| compound | system | theory | remark | log10 of the Ru(0001)/SiO2 uptake rate ratio at 150 °C |
|---|---|---|---|---|
| bare Ru(0001) versus amorphous SiO2 with 4.1 OH per nm² | initial uptake of tricarbonyl(trimethylenemethane)ruthenium after the inhibitor aniline (100 Pa; a layer with a one-molecule gap in each cell wherever it stays), precursor at 10 Pa | transition-state theory on r²SCAN+rVV10 (no better than guessing on published processes) | this method missed its lab check on sticking probabilities; first steps on ideal surfaces, not a film's selectivity; one patch of a glass that a learned potential made; the reference surface relaxed to a lower form; the slab has a lower form; this approach missed its lab check on selectivity; uptake on Ru(0001) may be too high | 7.6 |